Task: estimate the LAK on r²SCAN geometries result for an O atom (bonded to 2 Ga and 2 Zn; 2.70 Å from the defect) at an O vacancy (charge 0; the missing O was bonded to 1 In and 3 Zn; nearest metals In at 1.4 Å, Zn at 1.7 Å, Zn at 2.1 Å, Zn at 2.4 Å and Ga at 3.7 Å) in amorphous InGaZnO4 (cooled at 270 K/ps) (remark: such values missed their lab check; a learned potential made the glass).
Answer: quadrupole coupling C_Q of ¹⁷O -2.38 MHz

Task: estimate the r²SCAN+rVV10 result for Sb_4 cluster adsorbed on Mo(110) (lowest-energy flat-lying configuration).
Answer: shortest Sb-Sb distance within the cluster 3.09 Å, shortest distance to a surface Mo atom 2.69 Å, net Bader charge on the cluster -1.07 e, net Hirshfeld spin moment on the cluster 0.0 μB and adhesion energy against the free cluster frozen in this shape (positive if bound) 13.84 eV

Task: estimate the r²SCAN + a Boltzmann size-effect model result for L12 MgAg₃ ((001) single crystal, transport along [100], fully diffuse surface scattering (p = 0)) (remark: not checked against measurements; its bulk resistivity comes from a calculation that missed its lab check).
Answer: square-wire resistivity at 295 K (5 nm wide) 19.8 μΩ cm, square-wire resistivity at 295 K (10 nm wide) 11.3 μΩ cm and square-wire resistivity at 295 K (20 nm wide) 7.03 μΩ cm

Task: estimate the RPBE ΔSCF on r²SCAN+rVV10 geometries result for a surface Cu atom (bonded to 9 Cu, and to 2 C of the adsorbate; 0.1 Å above the adsorbate-free surface's top heavy atom; one of 2 alike) beside intact adsorbed CpH on pristine Cu(111) (areal coverage of 1.14 per square nanometer) (remark: its lab check passed, but had no case like this).
Answer: core-level Cu 2p3/2 binding energy (from the Fermi level, calibrated to one measured line) 932.87 eV and core-level Cu 2p3/2 binding-energy shift (relative to the substrate's own line) 0.06 eV

Q: What does LAK on r²SCAN geometries give for β-phase Ga₂O₃ (C2/m) at a doping level of 1.6×10²¹ cm⁻³ (Sn substituting for 4.17% of the Ga atoms) (periodic supercell, dopant charge state q = 0, site next to 6 O, undoped r2SCAN cell parameters, site point group m, SOC not included) (remark: the same calculation in HSE06 missed its lab check; the Fermi level is uncertain)?
A: The Fermi level above the valence band edge is 4.500 eV and the rise of the absorption edge is 1.268 eV.

Q: What does PBEsol ΔSCF on r²SCAN+rVV10 geometries give for a surface Al atom (bonded to 6 Ru and 2 Al, and to F of the adsorbate; 0.1 Å above the adsorbate-free surface's top heavy atom; one of 2 alike) beside intact adsorbed WF6 on clean RuAl(110) slab (areal coverage of 1.00 per square nanometer) (remark: its lab check passed, but had no case like this; partly dissociated, with a bond stretched by over 18%; at best metastable, as a reacted form is lower)?
A: The core-level Al 2p3/2 binding-energy shift (relative to the substrate's own line) is 0.77 eV.

Task: estimate the ωB97M-V//ωB97X-D3(BJ) result for gaseous VO2F (name: fluorodioxovanadium) (remark: not checked against measurements; unsure, as CCSD(T) disagrees; the double hybrid and the other functionals disagree).
Answer: anion vertical detachment energy 3.27 eV

Task: estimate the r²SCAN-D4//ωB97X-D3(BJ) result for the gas-phase dissociative ionization e⁻ + ZrS2 → ZrS + S⁺ + 2 e⁻ (remark: not checked against measurements; a ground state's spin is unsure).
Answer: thermochemical threshold energy at 0 K 15.58 eV